DFT (PBEsol) run on AuCu8 (space group I4/mmm), (100) surface, 11.6 Å film finished: surface energy = 1.8 J/m²